Calculated properties

Q: What does r2SCAN+rVV10 give for Ca2Cs3Br4Cl3 in No. 71?
A: The average Bader volume of Cs is 40.0 Å3, the average Bader volume of Ca is 12.9 Å3, the average Bader volume of Br is 43.0 Å3 and the average Bader volume of Cl is 34.3 Å3.

Task: estimate the r²SCAN result for Sn3Nb12Sb in No. 47.
Answer: average Bader volume of Nb 17.3 Å3, average Bader volume of Sn 22.3 Å3 and average Bader volume of Sb 23.3 Å3

Q: What does r²SCAN give for MgCa7 in No. 139?
A: The average Bader volume of Ca is 35.6 Å3 and the average Bader volume of Mg is 69.5 Å3.

Task: estimate the r²SCAN result for V2NiSe4 in No. 12.
Answer: average Bader volume of Ni 11.4 Å3, average Bader volume of V 10.4 Å3 and average Bader volume of Se 24.8 Å3

Task: estimate the r2SCAN+rVV10 result for C30H24N4O2 in No. 1.
Answer: average Bader volume of C 10.1 Å3, average Bader volume of H 6.2 Å3, average Bader volume of O 17.5 Å3 and average Bader volume of N 13.7 Å3

Q: What does r2SCAN+U give for VMnF5 in No. 71?
A: The average Bader volume of Mn is 11.1 Å3, the average Bader volume of V is 7.6 Å3 and the average Bader volume of F is 15.4 Å3.

Q: What does r²SCAN give for AlZn3Pd3 in No. 166?
A: The average Bader volume of Pd is 19.7 Å3, the average Bader volume of Zn is 13.2 Å3 and the average Bader volume of Al is 8.8 Å3.

Task: estimate the r²SCAN result for BaBiBS4 in P21/m.
Answer: average Bader volume of Ba 26.9 Å3, average Bader volume of Bi 21.4 Å3, average Bader volume of B 3.7 Å3 and average Bader volume of S 27.7 Å3

Q: What does r2SCAN+U+rVV10 give for CrScCl6 in No. 5?
A: The average Bader volume of Sc is 9.5 Å3, the average Bader volume of Cr is 9.1 Å3 and the average Bader volume of Cl is 28.8 Å3.

Task: estimate the r2SCAN+rVV10 result for GaSCl in No. 31.
Answer: average Bader volume of Ga 12.0 Å3, average Bader volume of S 27.1 Å3 and average Bader volume of Cl 31.2 Å3

Q: What does r²SCAN give for GaAu2Ag3 in No. 25?
A: The average Bader volume of Ag is 16.4 Å3, the average Bader volume of Au is 19.9 Å3 and the average Bader volume of Ga is 14.6 Å3.

Q: What does r²SCAN give for CsRb2BO3 in Pmmn?
A: The average Bader volume of Cs is 36.6 Å3, the average Bader volume of Rb is 24.5 Å3, the average Bader volume of B is 1.8 Å3 and the average Bader volume of O is 18.5 Å3.